DFT results

Calculations on Al2AsSb (R3m) with DFT-LDA yield a formation enthalpy of -0.31 eV atom⁻¹.

With WC, we obtain for TaCr2Co5 (Cmmm) a D(E) averaged from about 0.2 eV below to about 0.2 eV above E_F of 1.164 states/eV per atom.

With DFT (PBEsol), we obtain for W5Sn (Cmmm) a formation enthalpy of 0.30 eV atom⁻¹.

Calculations on SnV3S5Te3 (P3m1) with r2SCAN+D3(BJ) yield a V/N of 21.5 Å^3/atom.

With DFT-LDA, we obtain for Li2MgBr4 (Cmmm) a V/N of 21.9 Å^3/atom.

Calculations on CuC4N6 (P42/mnm) (on the lattice of MnC4N6) with r2SCAN meta-GGA yield a calculated band gap E_g of 1.20 eV.

With DFT (PBEsol), we obtain for YAuO2 (P63/mmc) a theoretical density of 8.163 g cm⁻³, a mean nearest-neighbour distance of 2.071 Å, a lattice parameter a of 3.534 Å, a c of 11.96 Å and a ⟨d⟩ from the Au site to its 2 NNs of 2.006 Å.

With DFT (PBEsol), we obtain for Zr8W (I4/mmm) (+1% biaxial strain in the (001) plane, other dimensions held) a D(E) averaged from about 0.2 eV below to about 0.2 eV above E_F of 1.541 states/eV per atom, an E_strained − E_unstrained of 2.698 meV per atom and a mean biaxial stress (tension positive) of 1.944 GPa.

Calculations on LaWO4 (I41/a) with DFT (PBEsol) yield a formation enthalpy of -2.68 eV atom⁻¹.

With DFT (PBEsol), we obtain for RuCu5 (P4/mmm) a V/N of 11.7 Å^3/atom.

With DFT-LDA, we obtain for CoAu3Sn4 (P-3m1) a D(E) averaged from about 0.2 eV below to about 0.2 eV above E_F of 0.423 states/eV per atom.

With PET-OMAD-S (machine-learned potential), we obtain for Ta3Pt4 (I4/mmm) a lowest ω_opt(Γ) (< 0 if imaginary) of 70.64 1/cm.

Calculations on AlPd3 (Pm-3m) with LAK yield a V/N of 15.5 Å^3/atom.

With HSE06+D3, we obtain for MgSnO2 (Imma) (on the lattice of CdSnO2) a calculated direct gap E_g,dir of 2.739 eV.

Calculations on GaSe2 (P1) (+2.4% uniaxial strain along [100], other dimensions held) with r2SCAN meta-GGA yield a hole effective mass (harmonic mean over directions) of 1.551 mₑ, an E_strained − E_unstrained of 3.465 meV per atom and a σ (uniaxial, tension positive) of 1.839 GPa.

With OFR2, we obtain for ScPtNiGe2 (I-4m2) a D(E) averaged from about 0.2 eV below to about 0.2 eV above E_F of 0.764 states/eV per atom.

With rev-vdW-DF2, we obtain for VSeTe (P3m1) a V/N of 22.3 Å^3/atom.

Calculations on KInPo (P21/m) with PET-MAD-S 1.6 (machine-learned potential) yield a Hill shear modulus of 10.17 GPa, a Hill-averaged Young's modulus of 26.05 GPa, a polycrystalline Poisson's ratio ν (Hill average) of 0.281, a longitudinal wave velocity of the polycrystalline aggregate of 2.541 km/s, a transverse sound velocity v_t of the polycrystalline aggregate of 1.401 km/s and a Debye temperature from elastic wave velocities of 137.3 K.

Calculations on TaVCN (R-3m) with SevenNet-0 (machine-learned potential) (remark: without LO-TO splitting) yield a maximum zone-center phonon frequency (no LO-TO splitting) of 535 1/cm.

With HSE06 hybrid DFT, we obtain for TaTi4W5 (P4/mmm) a V/N of 16.0 Å^3/atom.

With rSCAN, we obtain for V4Se7S (P3m1) (spins ferromagnetic) a D(E) averaged from about 0.4 eV below to about 0.4 eV above E_F of 0.472 states/eV per atom, a spin polarization P close to the Fermi level of 67.77 % and a maximum spin magnetic moment on a single atom of 1.340 Bohr magnetons.

Calculations on Ti2Pt2S3Se5 (Pm) with TM yield a D(E) averaged from about 0.4 eV below to about 0.4 eV above E_F of 0.237 states/eV per atom.

Calculations on SnZnSeTe (R3m) with rVV10 yield a D(E) averaged from about 0.2 eV below to about 0.2 eV above E_F of 0.043 states/eV per atom.

With DSH+SOC, we obtain for C4H4Cl2HgN2O (P21/c) (at 1.5 GPa) a calculated direct gap E_g,dir of 5.771 eV.